Formula; Symmetry; System; Theory; Remark; Effective activation energy for diffusion via the La interstitial at 300 °C (formation + migration) [eV]
Al2La; Fd-3m; 0.2 at.% excess La; r²SCAN + dilute-defect thermodynamics; "this method missed its lab check on diffusion in compounds; a lower path may exist"; 4.70